First-principles data

Formula & Symmetry & observed & Theory & Remark & E$_{form}$ [eV atom⁻¹] \\
\hline
ordered CdS$_{0.5}$Se$_{0.5}$ & Cm, No. 8 & - & r2SCAN meta-GGA & - & -0.8 \\
NiPO3 & #12 & - & DFT (PBE) & doubtful: it includes the strain energy of another functional's geometry & -1.3 \\
Ga$_3$N$_2$P & P3m1, No. 156 & - & r²SCAN+D3(BJ) & doubtful: it includes the strain energy of another functional's geometry & -0.4 \\
ordered Sn$_{0.5}$Ge$_{0.5}$O$_2$ & F-43m, No. 216 & - & MS2 & doubtful: it includes the strain energy of another functional's geometry & -1.4 \\
Ta2NbP3 & P-62m & - & SevenNet-l3i5 (machine-learned potential) & - & -1.0 \\
AgVS$_3$ & R3c, No. 161 & - & r2SCAN meta-GGA & - & -0.5 \\
SnSSe & C2/m & - & DFT-LDA & - & -0.4 \\
CuBiSe$_2$ & R-3m, No. 166 & CuBiSe2 (phase not stated): formation enthalpy -105.9 kJ/mol (298 K, EMF) & DFT (PBEsol) & - & -0.2 \\
Bi$_2$AlFeO$_6$ & R3, No. 146 & - & DFT (PBEsol) & not the ground state & -1.7 \\
HfGeO$_4$ & Pc, No. 7 & - & WC & doubtful: it includes the strain energy of another functional's geometry & -2.7 \\
ordered Sc$_{0.5}$Al$_{0.5}$N & P3m1, No. 156 & - & MACE-MPA-0 (machine-learned potential) & - & -1.5 \\
NaCd$_4$P$_3$ & R-3m, No. 166 & - & PET-OMat-S (machine-learned potential) & - & -0.2 \\